DFT results

With r2SCAN, we obtain for TbAgOS (space group P4/nmm) a rigidity modulus of 38 GPa and a Young's modulus of elasticity of 101 GPa.